- cubic AsGa, As_Ga–Sn_Ga complex, charge 0, spin 1/2, about Cs symmetry, nucleus: As with 3 Ga at 2.43 to 2.45 Å and 1 As at 2.51 Å, 2.51 Å from the atom with the most spin, mean of 2 alike: r²SCAN on HSE06 geometries quadrupole coupling eQVzz/h of ⁷⁵As 48.4 MHz, net spin on the atom (in its Voronoi cell) 0.098 electrons